Simulation summary

Within PET-OMat-S (machine-learned potential), Mg₆NPZn₂ (#123) (remark: without LO-TO splitting) is found to have a highest-frequency Γ mode without LO–TO splitting of 650 cm-1.
Within PBE+D3(BJ), ScTaCl8 (P2) (+2% biaxial strain in the (001) plane) (remark: without LO-TO splitting) is found to have a highest-frequency Γ mode without LO–TO splitting of 404 cm-1.